DFT results

According to rSCAN, RuIr3 (Pmmm) has an electronic density of states near the Fermi level (within about 0.2 eV) of 0.925 states/eV per atom.
At the rVV10 level, As2Sb2S3 (R-3m) shows an electronic density of states near the Fermi level (within about 0.2 eV) of 0.160 states/eV per atom.
At the HISS level, TiRh2Al3 (P4/mmm) (under biaxial strain of +1.5% in the (001) plane, other dimensions fixed) shows an electronic density of states near the Fermi level (within about 0.2 eV) of 0.264 states/eV per atom, a strain energy of 8.220 meV/atom and a ⟨σ∥⟩ (tension positive) of 5.954 GPa.
At the DFT-PBEsol level, SbPSe (Immm) shows an electronic density of states near the Fermi level (within about 0.2 eV) of 0.674 states/eV per atom.
At the GAM level, Ba2YZrO6 (C2/m) (-1.2% biaxial strain in the (001) plane) shows an electronic density of states near the Fermi level (within about 0.2 eV) of 1.032 states/eV per atom, a strain energy of 3.128 meV/atom and a ⟨σ∥⟩ (tension positive) of -2.242 GPa.
According to AM05, Ca2Pt2Ga (Immm) has an electronic density of states near the Fermi level (within about 0.2 eV) of 0.423 states/eV per atom.
At the DFT-PBEsol level, TaSb2 (tantalum diantimonide) (I4/mmm) (keeping the HfSb2 lattice) shows an electronic density of states near the Fermi level (within about 0.2 eV) of 0.542 states/eV per atom, a ħω_p (directional average) of 6.519 eV, a basal-plane Drude plasma energy ħω_p of 6.487 eV, a bare c-axis plasma frequency ωp,c of 6.584 eV, an orientation-averaged ρλ product of 10.19 10⁻¹⁶ Ω m² and a resistivity–mean free path product in the basal plane of 10.23 10⁻¹⁶ Ω m².
According to HISS, Ta4GaSi (I422) (keeping the Zr4GaSi lattice) has an electronic density of states near the Fermi level (within about 0.2 eV) of 0.454 states/eV per atom.
At the SCAN level, Ir2RhZn (I-4m2) shows an electronic density of states near the Fermi level (within about 0.2 eV) of 0.553 states/eV per atom and an avg. Fermi velocity vF of 4.507 10⁵ m/s.
At the DFT-r2SCAN level, TaCo2Cu (P4/mmm) shows an electronic density of states near the Fermi level (within about 0.2 eV) of 0.168 states/eV per atom, an avg. Fermi velocity vF of 4.348 10⁵ m/s, a ħω_p (directional average) of 2.874 eV, a basal-plane Drude plasma energy ħω_p of 2.974 eV, a bare c-axis plasma frequency ωp,c of 2.663 eV and an orientation-averaged ρλ product of 33.47 10⁻¹⁶ Ω m².
At the OFR2 level, Hf4CN3 (I4/mmm) shows an electronic density of states near the Fermi level (within about 0.2 eV) of 0.259 states/eV per atom.
At the r2SCAN+D3(BJ)-ATM level, Cu2PS4 (I-42m) shows an electronic density of states near the Fermi level (within about 0.2 eV) of 0.901 states/eV per atom.